DFT results

ordered Hf1.5Ti1.5C2 (P3m1), pressure: 16 GPa
functional: DFT-PBEsol
electronic DOS in a window of about ±0.2 eV centered on the Fermi energy: 0.374 states/eV per atom

Pt3TeSe5 (P3m1), +4.5% biaxial strain in the (0001) plane
functional: PBE+D3(BJ)
remark: doubtful: the average over energy may be far from the value at the Fermi level itself, and can even change the other way
electronic DOS in a window of about ±0.2 eV centered on the Fermi energy: 0.298 states/eV per atom

cubic BaBiO3 (Fm-3m)
functional: DFT-PBEsol
electronic DOS in a window of about ±0.2 eV centered on the Fermi energy: 0.119 states/eV per atom
total-energy difference E − E_C2/m: 30.07 meV atom⁻¹

ordered Hg3P0.5As0.5 (P-6m2)
functional: DFT-PBE
electronic DOS in a window of about ±0.2 eV centered on the Fermi energy: 0.422 states/eV per atom

Ag2Cl3 (R-3c)
functional: DFT-r2SCAN
electronic DOS in a window of about ±0.2 eV centered on the Fermi energy: 0.976 states/eV per atom

SnRuSr2O6 (I4/m), under uniaxial strain of -1.2% in the [100] direction
functional: vdW-DF-C09
remark: not the ground state
electronic DOS in a window of about ±0.2 eV centered on the Fermi energy: 0.469 states/eV per atom
spin polarisation of the electronic states near the Fermi level: -99.09 %
maximum site-projected spin moment: 1.346 μ_B

Pd2Ni2SiGe3 (Pm), +1.2% biaxial strain in the (001) plane
functional: DFT-PBEsol
electronic DOS in a window of about ±0.2 eV centered on the Fermi energy: 0.293 states/eV per atom
strain energy: 2.482 meV atom⁻¹
average in-plane normal stress (+ tensile, − compressive): 2.162 GPa

TiHf2N3 (P-3m1)
functional: revTPSS
electronic DOS in a window of about ±0.2 eV centered on the Fermi energy: 0.343 states/eV per atom

FePt2Ni (P4/mmm), +1% uniaxial strain along [001]
functional: DFT-PBEsol
electronic DOS in a window of about ±0.2 eV centered on the Fermi energy: 0.872 states/eV per atom
mean Fermi speed: 3.461 10⁵ m/s
spin polarisation of the electronic states near the Fermi level: -53.92 %
maximum site-projected spin moment: 3.107 μ_B
strain energy: 0.719 meV atom⁻¹
axial stress under uniaxial loading (tensile positive): 1.909 GPa

Co3PtGe2Si2 (Pm), +2% strain along [001], no Poisson relaxation
functional: WC
electronic DOS in a window of about ±0.2 eV centered on the Fermi energy: 0.387 states/eV per atom

BNbC2 (P3m1)
functional: DFT-PBEsol
electronic DOS in a window of about ±0.2 eV centered on the Fermi energy: 0.445 states/eV per atom

Hf4S5Te2Se, atomically thin sheet
functional: DFT-PBE
remark: doubtful
electronic DOS in a window of about ±0.2 eV centered on the Fermi energy: 0.074 states/eV per atom